## amorphous SiO2 with 4.1 OH per nm², reaction O-H* + O-Pd(acac)* → (O)2Pd* + Hacac (later ligand exchange; following O-H* + Pd(acac)2 → O-Pd(acac)* + Hacac; the grafted Pd is bonded to one O and one OH of the surface), 1.45 nm² cell
transition-state theory on rev-vdW-DF2//r2SCAN+rVV10 results
remark: r2SCAN+rVV10 missed its lab check on barriers; may be largely strain; one patch of a glass that a learned potential made; the products lie above the transition state
log₁₀ of the barrier-crossing rate constant (s⁻¹) starting from the initial state at 100 °C: 0.5
log₁₀ of the barrier-crossing rate constant (s⁻¹) starting from the initial state at 200 °C: 3.1
log₁₀ of the barrier-crossing rate constant (s⁻¹) starting from the initial state at 300 °C: 4.8
log₁₀ of the barrier-crossing rate constant (s⁻¹) starting from the initial state at 400 °C: 6.0